Computed values

compound, space group, theory, remark, result
W6B3C, "Amm2, No. 38", vdW-DF, -, electronic density of states near the Fermi level (within about 0.2 eV) 0.534 states/eV per atom
Sc2Au2C, "R-3m, No. 166", PBEsol, -, lowest zone-center optical phonon frequency (negative if imaginary) 58.94 cm^-1
AuAlS2, "R-3m, No. 166", PBEsol+D3(BJ), doubtful: it includes the strain energy of another functional's geometry, ΔEf -0.8 eV per atom
Li2InGaS4, "I-4, No. 82", MACE-MPA-0 (machine-learned potential), -, average volume per atom 22 Å^3/atom
ZnPtPd2, "P4/mmm, No. 123", HSE06, doubtful: it includes the strain energy of another functional's geometry, ΔEf -0.4 eV per atom
Ca2Au2Ag2Si3Ge, "C2, No. 5", r2SCAN, -, ΔEf -0.4 eV per atom
AlInSbBi, "Pmm2, No. 25", PET-OMAD-S+D3(BJ) (machine-learned potential), -, B0 47 GPa
Sr4PBiO, "I4mm, No. 107", MGGAC, -, calculated direct band gap 1.817 eV
BaLa2SnO6, "R3, No. 146", HSE06, -, calculated Eg 4.8 eV
CSi5, "Imm2, No. 44", PBEsol, -, transverse acoustic velocity vT in polycrystalline form 5.346 km/s; Debye temperature derived from elastic moduli 697.1 K
InAl3Bi4, "P3m1, No. 156", rev-vdW-DF2, -, average volume per atom 35 Å^3/atom
Ba2Se3, Cmc21, r2SCAN, -, calculated Eg 1.7 eV